Computed values

| Compound | Space group | Theory | Width of hyperbolic range [eV] | Mean interband ε2 from 800 to 2500 nm |
|---|---|---|---|---|
| ZrNi6Sn | P4/mmm | DFT (r2SCAN) | 0.00 | 49 |